formula  symmetry  case  experiment  functional  remark  result
Sn2SeTe3  Imm2  -  -  PBE  doubtful: it includes the strain energy of another functional's geometry  ΔE_f -0.10 eV/atom
orthorhombic GeTiZr  Cmcm  biaxially strained by +2.4% in the (001) plane  -  RPBE  doubtful  Fermi-level density of states 1.381 states/eV per atom
trigonal Ag3CoCu2Sn6  P-3m1  uniaxial [11-20] strain of +1%  -  r2SCAN+rVV10  -  density of states within about 0.4 eV of the Fermi energy 0.423 states/eV per atom
tetragonal LiNPb  P4_2/mmc  at a pressure of 4.5 GPa  -  PBE  -  cell volume per atom 16.2 Å³ per atom
rhombohedral ordered GeS0.5Se0.5  R-3m  -  -  PBE  without LO-TO splitting  top zone-centre optical mode 191 cm⁻¹
monoclinic Cd4Pt3  C2/m  biaxially strained by -0.5% in the (001) plane  -  PBE  -  lattice parameter along the a axis 12.49 Å; unit-cell edge length b 4.450 Å; lattice parameter c 5.587 Å; volumetric mass density 11.71 g cm⁻³; mean NN distance 2.744 Å; smallest first-neighbour distance of platinum 2.716 Å
rhombohedral ordered Hf0.5Zr0.5O2  R-3m  -  -  r²SCAN  -  lattice parameter along the a axis 3.580 Å; lattice parameter c 17.54 Å; volumetric mass density 8.541 g cm⁻³; mean NN distance 2.183 Å; smallest first-neighbour distance of oxygen 2.175 Å; maximum first-shell O–neighbour separation r_max 2.208 Å
orthorhombic SnCN2H5Cl3  Amm2  -  -  PBEsol  -  cell volume per atom 15.8 Å³ per atom
orthorhombic MgO3Si perovskite  -  -  MgO3Si (enstatite, Pbca): band gap 8.8 eV (300 K, normal-incidence specular reflectance)  HSE06  -  calculated band gap E_g 7.80 eV
monoclinic BN5Sc4  C2/m  -  -  PET-MAD-S 1.6 (machine-learned potential)  without LO-TO splitting  top zone-centre optical mode 686 cm⁻¹
NaNbSeS  P-6m2  -2.25% uniaxial strain along [0001]  -  optB88-vdW  -  calculated direct gap E_g,dir 0.799 eV
Sc3B5N8  P3m1  -  -  PBE+D3(BJ)  -  ΔE_f -0.45 eV/atom